Calculated properties

| formula | space group | case | method | result | expt. |
|---|---|---|---|---|---|
| MgSi4As18 | Pbam | - | r²SCAN+rVV10 | volumetric mass density 4.15 g/cm³; formation energy with respect to competing phases 77 meV per atom; atomization energy per atom 3.35 eV per atom; density of states at the Fermi energy 0.05 per eV per atom | - |
| ordered Hf0.5Zr0.5Os2Si | P4/mmm | - | r2SCAN | volumetric mass density 15.10 g/cm³; formation energy with respect to competing phases 198 meV per atom; atomization energy per atom 7.22 eV per atom | - |
| V2B5 | P6/mmm | no spin | r2SCAN | volumetric mass density 4.83 g/cm³; atomization energy per atom 6.34 eV per atom; density of states at the Fermi energy 0.374 per eV per atom | - |
| LiHf4Ta14Re16Bi4 | Cm | - | r2SCAN | volumetric mass density 16.41 g/cm³; formation energy with respect to competing phases 25 meV per atom; atomization energy per atom 7.31 eV per atom; density of states at the Fermi energy 0.29 per eV per atom | - |
| KS9 | C2 | - | r²SCAN+rVV10 | volumetric mass density 1.99 g/cm³; formation energy with respect to competing phases 35 meV per atom; atomization energy per atom 3.08 eV per atom | - |
| LiTmZrSe4 | P4122 | - | r2SCAN | volumetric mass density 5.37 g/cm³; formation energy with respect to competing phases 6 meV per atom | - |
| NaAlO2 | Cm | - | r2SCAN | volumetric mass density 2.77 g/cm³; formation energy with respect to competing phases 27 meV per atom; atomization energy per atom 5.37 eV per atom | NaAlO2 (orthorhombic, Pna21): density = 2.754 g/cm³ |
| BaLaSbS2 | P4/nmm | - | r²SCAN+rVV10 | volumetric mass density 5.40 g/cm³; formation energy with respect to competing phases 82 meV per atom; atomization energy per atom 5.09 eV per atom; density of states at the Fermi energy 0.04 per eV per atom | - |
| PbBe4HfO7 | F-43m | - | r2SCAN | volumetric mass density 7.22 g/cm³; atomization energy per atom 6.27 eV per atom | - |
| Be2PN3 | Cmc21 | - | r²SCAN+rVV10 | volumetric mass density 3.24 g/cm³; atomization energy per atom 5.51 eV per atom | - |
| Nd2NiIn | Cmcm | - | PBEsol | volumetric mass density 7.80 g/cm³; formation energy with respect to competing phases 38 meV per atom; density of states at the Fermi energy 0.93 per eV per atom | - |
| Ra24Ba4In24OSe19 | Cm | - | r²SCAN+rVV10 | volumetric mass density 6.59 g/cm³; atomization energy per atom 3.79 eV per atom; density of states at the Fermi energy 0.105 per eV per atom | - |
| NiPt2B | Pnma | - | r2SCAN | volumetric mass density 15.61 g/cm³; formation energy with respect to competing phases 41 meV per atom; atomization energy per atom 5.76 eV per atom; density of states at the Fermi energy 0.58 per eV per atom | - |
| ScSi | Pnma | - | r2SCAN | volumetric mass density 3.36 g/cm³; formation energy with respect to competing phases 6 meV per atom; atomization energy per atom 5.21 eV per atom; density of states at the Fermi energy 0.45 per eV per atom | ScSi (Cmcm): density = 3.363 g/cm³ (X-ray) |
| Y2TiSb4F30 | C2/m | - | r2SCAN | volumetric mass density 3.96 g/cm³; formation energy with respect to competing phases -6 meV per atom; atomization energy per atom 4.37 eV per atom | - |
| ScZrFe3Al | P63mc | - | r2SCAN | volumetric mass density 6.01 g/cm³; formation energy with respect to competing phases 11 meV per atom; atomization energy per atom 4.84 eV per atom; density of states at the Fermi energy 0.46 per eV per atom | - |
| UZrC2 | I41/amd | - | r2SCAN | volumetric mass density 10.23 g/cm³; formation energy with respect to competing phases 22 meV per atom; atomization energy per atom 7.22 eV per atom; density of states at the Fermi energy 0.57 per eV per atom | - |
| NiSiO3 | P21/c | - | r2SCAN | volumetric mass density 4.37 g/cm³; formation energy with respect to competing phases 18 meV per atom; atomization energy per atom 5.83 eV per atom | - |
| Co2Ni | Immm | - | r2SCAN | volumetric mass density 9.19 g/cm³; formation energy with respect to competing phases 40 meV per atom; atomization energy per atom 4.68 eV per atom; density of states at the Fermi energy 1.06 per eV per atom | - |
| Mg5CdS6 | C2/m | - | r2SCAN | volumetric mass density 3.26 g/cm³; formation energy with respect to competing phases 26 meV per atom; atomization energy per atom 3.79 eV per atom | - |
| ordered Ta0.5Nb0.5N | P-6m2 | - | r2SCAN | volumetric mass density 11.79 g/cm³; formation energy with respect to competing phases 72 meV per atom; atomization energy per atom 7.27 eV per atom; density of states at the Fermi energy 0.16 per eV per atom | - |
| W7ReSi4 | P4mm | - | r2SCAN | volumetric mass density 15.09 g/cm³; formation energy with respect to competing phases 21 meV per atom; atomization energy per atom 7.00 eV per atom; density of states at the Fermi energy 0.22 per eV per atom | - |
| InSi32Sb8 | R-3m | - | r2SCAN | volumetric mass density 3.29 g/cm³; formation energy with respect to competing phases 89 meV per atom; atomization energy per atom 4.12 eV per atom; density of states at the Fermi energy 0.15 per eV per atom | - |
| Ba3CeIr2O9 | P63/mmc | - | r2SCAN | volumetric mass density 8.09 g/cm³; atomization energy per atom 5.74 eV per atom | - |